First-principles data

orthorhombic La3Sb2Y [Immm, no. 71] by r2SCAN+rVV10 -> heat of formation -1.04 eV/atom
ZnNi2O4 [I41/amd] by r2SCAN+U -> average net Bader charge per Zn atom 1.35 e, average net Bader charge per Ni atom 1.47 e, average net Bader charge per O atom -1.07 e
Sn5Te7 [C2/m] by r2SCAN+rVV10 -> rigidity modulus 13.3 GPa, Young's modulus of elasticity 34.9 GPa, Poisson's ratio ν 0.31, volumetric mass density 6.34 g cm⁻³, hydrostatic bulk modulus 29.9 GPa, universal anisotropic index 0.59
rhombohedral Ag6F12Sb [R-3, no. 148] by r²SCAN -> plasma energy 0.46 eV, Fermi velocity vF (rms) 0.64 ×10⁵ m/s, product of resistivity and mean free path 158 ×10⁻¹⁶ Ω m², lowest plasma frequency ωp 0.32 eV, max. plasma freq. 0.51 eV, ρ × λ (best axis) 128 ×10⁻¹⁶ Ω m²